## Pt5Li4O12 (C2/c), ion: Li, by: interstitial, directions: 1
a learned potential (on structures that it relaxed and DFT didn't) results
MLIP migration barrier of interstitial Li along the lowest-energy path: 0.23 eV

## MnF4 (Pna21), ion: Li, by: interstitial, directions: 1
a learned potential (on structures that it relaxed and DFT didn't) results
MLIP migration barrier of interstitial Li along the lowest-energy path: 0.51 eV